Compound, System, Method, Remark, Bader charge of the attacked La [e], Bader charge of the leaving O [e], Bader charge of the molecule's attacking H [e], Bader charge of the transferred H [e]
amorphous La2Si2O7, "reaction La-O + H2 → La-H + H-O of one molecule with one La-O bond, at one 2.43 Å bond picked as typical, with the attacked La bonded to 8 O, and the leaving O to 1 Si and 2 La at angles of 108° and 157° to the bond, at the transition state", r²SCAN+rVV10, a learned potential made the glass; other bonds change too; the attacked bond doesn't fully break, 2.17, -1.51, -0.53, 0.61